First-principles data

Task: estimate the r2SCAN+SOC result for Pt₃AuZn₂ (P4/mmm).
Answer: density of states within about 0.4 eV of the Fermi level 0.325 states/eV per atom

Q: What does DFT (r2SCAN) give for Ag₂Au₂SnPbO₄ (C2) (+0.5% (001) biaxial strain)?
A: The longest distance from O to its first shell of neighbours is 2.327 Å.